Formula	Symmetry	Case	Functional	Remark	Result
δ-LiV2O5	-	-	DFT-r2SCAN	-	calculated density 3.16 g/cc; decomposition energy (negative if stable) 37 meV atom⁻¹; cohesive energy of the solid 5.68 eV per atom
rhombohedral HgGa2Se2	#166	-	DFT-HSE06	-	calculated min. direct gap 1.72 eV; calculated E_g^SOC 1.68 eV
CaLaAl3O7	P21	interstitial Cl	r²SCAN, against HSE06's band edges	-	defect donor level below the conduction band edge 3.94 eV; energy separation between the deepest defect level and the nearest band edge 2.06 eV; acceptor energy level E_A measured from the top of the valence band 2.06 eV
cubic Fe2HfAl	#225	-	DFT-r2SCAN	-	volume 14.4 Å³ per atom
tetragonal TiRh2Cu (111)	#123	-	r²SCAN+rVV10	-	surface energy γ 2.52 J m⁻²
tetragonal AgPN2 (301)	#122	-	DFT-r2SCAN	may be polar	surface energy γ 1.71 J m⁻²
PbSb2O6-type CaSb2O6	P-31m	(0001) surface	band alignment in G0W0 (on r²SCAN's bands)	-	G0W0 ionization potential 7.40 eV; G0W0 electron affinity 1.82 eV; G0W0 driving force for photocatalytic hydrogen evolution at pH 7 2.21 eV; O₂/H₂O redox energy at pH 7 relative to the G0W0 quasiparticle VBM 2.15 eV; lesser of the water reduction and oxidation margins at pH 7 from G_0W_0 band edges of the most stable face 2.15 eV
In2GeSe	P21/m	(001) surface	r²SCAN+rVV10	-	work function 3.73 eV
cubic HfZr3BN3 (100)	#221	-	PET-MAD, on structures that it relaxed and DFT didn't	on the HfZrN2 side of (100), with the saddle 0.56 eV below the gas	dissociative adsorption barrier of gas-phase H2O (MLIP, on MLIP-relaxed structures) 0.00 eV
orthorhombic RuSi2	#64	-	DFT-r2SCAN	-	Wulff shape elongation 1.056; Wulff shape flatness 1.04; relative area of the most exposed facet family in the Wulff construction 42 %; average surface energy of the equilibrium crystal shape 1.72 J m⁻²; nanoparticle formation energy (size 5 nm) -0.367 eV per atom; equilibrium morphology sphericity 0.90
PbMg17Zn18Se18S18	P3m1	(10-10) surface	DFT-r2SCAN	-	surface energy γ 0.43 J m⁻²
cubic FeBe3	#221	-	DFT-r2SCAN	-	net magnetization 0.43 μB/atom
orthorhombic CaLa2B2N4 (110)	#71	-	r²SCAN+rVV10	-	VBM depth below vacuum 2.26 eV
Fe5Ga2Si	C2/m	-	DFT-r2SCAN	-	net magnetization 1.59 μB/atom
tetragonal SrPtIn6	#123	-	r²SCAN+rVV10	metallic, and in good metals electrons carry most of the heat	κ_e at 300 K (Wiedemann–Franz, r2SCAN) 42.00 W m⁻¹ K⁻¹; Debye velocity v_D 1.91 km/s; fastest elastic wave speed in any crystal direction 3.46 km/s; minimum acoustic velocity v_min over all propagation directions 1.57 km/s; longitudinal acoustic impedance of the polycrystalline aggregate 27.1 MRayl; κ_min (Cahill, 300 K) 0.42 W m⁻¹ K⁻¹
triclinic RbLa2CuW4O16	#1	-	HSEsol	-	formation energy per atom -2.46 eV per atom
monoclinic MnNb2Te6	#12	-	r²SCAN+rVV10	-	net magnetization 0.00 μB/atom
TaVCo	Amm2	-	DFT-r2SCAN	-	volume 13.8 Å³ per atom
spinel Y2MgTe4 (100)	-	slab: large	the study of adsorption in HSE06 (starting from r²SCAN's structures)	at this coverage	HSE06 adsorption energy of H 0.58 eV
orthorhombic La2SnSb	#63	-	DFT-PBEsol	-	bulk modulus B_0 58 GPa
monoclinic Sr2RuNbO6	#14	neutral O vacancy	DFT-r2SCAN	-	change in net spin moment caused by a single vacancy 0.00 μB
SrAg	Pnma	-	r²SCAN+rVV10	-	net magnetization 0.00 μB/atom
Sn4SbTe3	I4/mmm	-	r²SCAN+rVV10	-	formation energy per atom -0.19 eV per atom
rhombohedral Mg2Ni3P (0001)	#166	NSP calculation	r²SCAN+rVV10	-	work function 3.44 eV